Computed values

Q: What does HSE06-D3//r²SCAN+rVV10 give for the CF2 adsorption complex on Si0.5Ge0.5(100)-(2x1) at an chlorine coverage of one atom per dimer atom (molecular adsorption, coverage 0.82 nm⁻²) (remark: not checked against measurements; one random arrangement of the alloy; at best metastable, as a reacted form is lower in r2SCAN+rVV10)?
A: The adsorbate binding energy Eb (more negative = stronger binding) is -0.10 eV.

Task: estimate the rev-vdW-DF2//r²SCAN+rVV10 result for TiCl4 adsorbed on fluorinated monoclinic HfO2(001), with 7.6 bridging F per nm² (coverage 0.95 per nm², intact) (remark: not checked against measurements; one of several forms of this termination; the surface is metastable, as it has a lower form).
Answer: adsorbate binding energy Eb (more negative = stronger binding) -1.66 eV

Q: What does ωB97M-V//r²SCAN+rVV10 give for O3 on a fluorinated β-Ga2O3(010) slab with 2.9 terminal and 8.7 bridging F per square nanometre (molecular adsorption, coverage 0.73 nm⁻²) (remark: not checked against measurements; the surface is metastable, as it has a lower form)?
A: The adsorbate binding energy Eb (more negative = stronger binding) is -0.73 eV.

Task: estimate the vdW-DF2 result for GaEt3 adsorbed on bare Mo(110) (molecular adsorption, coverage 0.89 nm⁻²) (remark: the same calculation in r2SCAN+rVV10 missed its lab check; at best metastable, as a reacted form is lower in r2SCAN+rVV10).
Answer: adsorbate binding energy Eb (more negative = stronger binding) -1.04 eV

Q: What does rev-vdW-DF2//r²SCAN+rVV10 give for HfCl4/AlN(10-10), clean surface (molecular adsorption, coverage 1.08 nm⁻²) (remark: not checked against measurements)?
A: The adsorbate binding energy Eb (more negative = stronger binding) is -4.70 eV.

Q: What does ωB97M-V//r²SCAN+rVV10 give for N2H4 on a Si(100)-(2×1) slab whose dimers each hold one NH2 and one H, with all NH2 on the same side of the row (molecular adsorption, coverage 0.85 nm⁻²) (remark: not checked against measurements)?
A: The adsorbate binding energy Eb (more negative = stronger binding) is -0.48 eV.

Task: estimate the HSE06-D3//r²SCAN+rVV10 result for the H2O/monoclinic ZrO2(-111) adsorption system, bare surface (molecular adsorption, coverage 0.75 nm⁻²) (remark: at best metastable, as a reacted form is lower in r2SCAN+rVV10).
Answer: adsorbate binding energy Eb (more negative = stronger binding) -1.27 eV

Task: estimate the RPA+rSE@PBEsol//r²SCAN+rVV10 result for BCl3 adsorbed on α-cristobalite SiO2(101) with 2.4 OSiMe3 and 2.4 OH per nm² (coverage 0.61 per nm², intact) (remark: not checked against measurements; distant slab atoms move, so it may depend on the cell's size; one of several forms of this termination; at best metastable, as a reacted form is lower in r2SCAN+rVV10).
Answer: adsorbate binding energy Eb (more negative = stronger binding) -0.48 eV

Task: estimate the optB88-vdW//rev-vdW-DF2 result for Al(CH3)BrCl on Al-terminated Al3Ta(110) (remark: the same calculation in rev-vdW-DF2 missed its lab check).
Answer: adsorption energy ΔE_ads (exothermic negative) -2.04 eV and formation energy with Al(s), HBr(g), CH4(g), HCl(g) and H2(g) as reference species -3.80 eV

Task: estimate the HSE06-D3//r²SCAN+rVV10 result for GaEt3 adsorbed on β-Si3N4(0001) with 6.0 OH and 6.0 NH per nm² (molecular adsorption, coverage 0.67 nm⁻²) (remark: not checked against measurements; the surface is metastable, as it has a lower form).
Answer: adsorbate binding energy Eb (more negative = stronger binding) -0.93 eV

Task: estimate the rev-vdW-DF2 result for the cyclo[CH2CH2CH2CH2CH2CH2] surface species on iridium (211) (remark: this method missed its lab check).
Answer: adsorption energy ΔE_ads (exothermic negative) -0.83 eV and energy of formation from CH4(g) and H2(g) 2.98 eV

Task: estimate the vdW-DF2 result for (N,N'-diisopropylacetamidinato)copper dimer adsorbed on bare Cu(111) (molecular adsorption, coverage 0.67 nm⁻²) (remark: the same calculation in r2SCAN+rVV10 missed its lab check).
Answer: adsorbate binding energy Eb (more negative = stronger binding) -1.25 eV

Task: estimate the r²SCAN+rVV10 result for OH adsorbed on amorphous Si2N2O with 1.7 NH2, 3.4 OH and 3.4 NH per nm² (molecular adsorption, coverage 0.85 nm⁻²) (remark: not checked against measurements; one small patch, and a learned potential made the glass; the surface is metastable, as it has a lower form; a bond of the surface opens).
Answer: adsorbate binding energy Eb (more negative = stronger binding) -2.49 eV

Task: estimate the r²SCAN+rVV10//rev-vdW-DF2 result for SiH3F adsorbed on Si-terminated IrSi(011) (axes b < a < c) (remark: the same calculation in rev-vdW-DF2 missed its lab check; some starts fell apart, so it may be short-lived).
Answer: adsorption energy ΔE_ads (exothermic negative) -0.37 eV and ΔE_form with HF, SiH4 and H2 gases as the energy reference -1.52 eV

Q: What does HSE06-D3//r²SCAN+rVV10 give for CO2 adsorbed on H-terminated 4H-SiC(0001), with one H on each top Si atom (molecular adsorption, coverage 1.02 nm⁻²) (remark: not checked against measurements)?
A: The adsorbate binding energy Eb (more negative = stronger binding) is -0.16 eV.

Task: estimate the HSE06-D3//r²SCAN+rVV10 result for SiH3(NMe2) adsorbed on bare amorphous InGaZnO4 (molecular adsorption, coverage 0.86 nm⁻²) (remark: not checked against measurements; one small patch, and a learned potential made the glass; at best metastable, as a reacted form is lower in r2SCAN+rVV10).
Answer: adsorbate binding energy Eb (more negative = stronger binding) -2.17 eV

Task: estimate the rev-vdW-DF2//r²SCAN+rVV10 result for HNEt2 adsorbed on amorphous Al2O3 with 7.2 OH per nm² (coverage 0.90 per nm², intact) (remark: not checked against measurements; one small patch, and a learned potential made the glass; the surface is metastable, as it has a lower form).
Answer: adsorbate binding energy Eb (more negative = stronger binding) -1.33 eV

Task: estimate the vdW-DF2 result for SiH3 adsorbed on TiN(111) terminated by a NH monolayer that continues the N sublattice (molecular adsorption, coverage 1.08 nm⁻²) (remark: not checked against measurements; an idealized termination).
Answer: adsorbate binding energy Eb (more negative = stronger binding) -1.44 eV

Q: What does RPBE//rev-vdW-DF2 give for SiClF3* on NiSi(010) (Ni/Si termination, cell with b < a < c) (remark: the same calculation in rev-vdW-DF2 missed its lab check)?
A: The adsorption energy ΔE_ads (exothermic negative) is 0.16 eV and the formation energy relative to HF(g), SiH4(g), HCl(g) and H2(g) is -4.00 eV.

Q: What does r²SCAN+rVV10//rev-vdW-DF2 give for HF adsorbed on Ru(0001) already carrying 3.9 CO adsorbates per square nanometre (surface cell area 1.02 nm²) (remark: the same calculation in rev-vdW-DF2 missed its lab check on clean surfaces)?
A: The adsorption energy ΔE_ads (exothermic negative) is -0.55 eV.

Task: estimate the r²SCAN+rVV10 result for AsH3/RuAl(110), clean surface (molecular adsorption, coverage 1.00 nm⁻²) (remark: this method missed its lab check; at best metastable, as a reacted form is lower in r2SCAN+rVV10).
Answer: adsorbate binding energy Eb (more negative = stronger binding) -1.50 eV

Task: estimate the r²SCAN+rVV10//rev-vdW-DF2 result for CH3CN* on Ni(111) (remark: the same calculation in rev-vdW-DF2 missed its lab check).
Answer: adsorption energy ΔE_ads (exothermic negative) -1.79 eV and ΔE_form with CH4, NH3 and H2 gases as the energy reference 2.05 eV

Task: estimate the r²SCAN+rVV10//rev-vdW-DF2 result for the adsorbate cyclo[CH2CH2CH2CH2CH2] on a NiAl(110) slab with Al and Ni both in the terminating layer (remark: the same calculation in rev-vdW-DF2 missed its lab check).
Answer: adsorption energy ΔE_ads (exothermic negative) -0.41 eV and energy of formation from CH4(g) and H2(g) 3.51 eV

Task: estimate the ωB97M-V//r²SCAN+rVV10 result for iPrOH adsorbed on hydroxylated rutile SnO2(110), with 4.7 terminal OH and 4.7 bridging OH per nm² (molecular adsorption, coverage 0.78 nm⁻²) (remark: not checked against measurements; depends on the slab's thickness).
Answer: adsorbate binding energy Eb (more negative = stronger binding) -0.76 eV

Task: estimate the optB88-vdW//rev-vdW-DF2 result for CH3NCH2* on W(110) (remark: the same calculation in rev-vdW-DF2 missed its lab check).
Answer: adsorption energy ΔE_ads (exothermic negative) -2.71 eV and ΔE_form with CH4, NH3 and H2 gases as the energy reference 0.34 eV

Task: estimate the rev-vdW-DF2//r²SCAN+rVV10 result for NH3 on fluorinated bixbyite In2O3(111) (10.1 F/nm²) (molecular adsorption, coverage 0.56 nm⁻²) (remark: not checked against measurements; one of several forms of this termination; a bond of the surface opens).
Answer: adsorbate binding energy Eb (more negative = stronger binding) -1.63 eV

Q: What does r²SCAN+rVV10//rev-vdW-DF2 give for SiH3OC(CH3)(CHC(CH3)(O)) adsorbed on Ru/Si-terminated CsCl-type RuSi(110) (remark: the same calculation in rev-vdW-DF2 missed its lab check; a lower, chelated state may have been missed)?
A: The adsorption energy ΔE_ads (exothermic negative) is -2.38 eV and the formation energy relative to CH4(g), H2O(g), SiH4(g) and H2(g) is 3.45 eV.

Task: estimate the r²SCAN+rVV10 result for Hf(NMe2)4 adsorbed on bare Al(111) (coverage 0.91 per nm², intact) (remark: this method missed its lab check).
Answer: adsorbate binding energy Eb (more negative = stronger binding) -1.81 eV

Task: estimate the RPA@PBEsol//r²SCAN+rVV10 result for SiH4 adsorption on Ge(100)-2×1 with a single H on each atom of every dimer (molecular adsorption, coverage 0.78 nm⁻²) (remark: not checked against measurements).
Answer: adsorbate binding energy Eb (more negative = stronger binding) -0.17 eV

Task: estimate the r²SCAN+rVV10 result for SiH2Cl2/GaN(10-10), clean surface (molecular adsorption, coverage 1.01 nm⁻²) (remark: not checked against measurements; at best metastable, as a reacted form is lower in r2SCAN+rVV10).
Answer: adsorbate binding energy Eb (more negative = stronger binding) -0.75 eV

Task: estimate the rev-vdW-DF2//r²SCAN+rVV10 result for O3 adsorbed on freestanding graphene (molecular adsorption, coverage 0.77 nm⁻²).
Answer: adsorbate binding energy Eb (more negative = stronger binding) -0.39 eV

Task: estimate the rev-vdW-DF2//r²SCAN+rVV10 result for HfCp(NMe2)3 adsorbed on bare MgO(100) (coverage 0.71 per nm², intact) (remark: not checked against measurements).
Answer: adsorbate binding energy Eb (more negative = stronger binding) -0.60 eV